| Compound | Theory | Remark | Result |
|---|---|---|---|
| C diffusion along the (21-31) twin boundary in hcp Ru | r2SCAN | this method missed its lab check | Q along [-12-1-3] (formation + migration) 0.42 eV; activation energy including any defect formation (in the plane, perpendicular to [-12-1-3]) 1.31 eV; minimum activation energy over directions, referenced to bulk diffusion -1.04 eV; lowest grain-boundary diffusion activation energy relative to bulk, including the segregation energy -2.48 eV |
| S diffusion along the Σ3 (112)[1-10] symmetric tilt grain boundary in bcc Mo | r2SCAN | this method missed its lab check | Q along [1-10] (formation + migration) 2.30 eV; Q along [11-1] (formation + migration) 2.38 eV; minimum activation energy over directions, referenced to bulk diffusion -0.59 eV; lowest grain-boundary diffusion activation energy relative to bulk, including the segregation energy -1.26 eV |
| Th diffusion in the Ir bulk | rev-vdW-DF2 | the same calculation in r2SCAN missed its lab check | sum of migration energy and any defect formation energy 3.13 eV |
| Si diffusion in the W bulk | RPBE | the same calculation in r2SCAN missed its lab check | sum of migration energy and any defect formation energy 4.69 eV |
| O diffusion in the Cu bulk | RPBE+D4 | the same calculation in r2SCAN missed its lab check | sum of migration energy and any defect formation energy 0.58 eV |
| F diffusion along the Σ5 (210)[001] symmetric tilt grain boundary in fcc Rh | RPBE | the same calculation in r2SCAN missed its lab check | Q along [001] (formation + migration) 0.64 eV; Q along [1-20] (formation + migration) 1.09 eV; minimum activation energy over directions, referenced to bulk diffusion -1.68 eV; lowest grain-boundary diffusion activation energy relative to bulk, including the segregation energy -2.91 eV |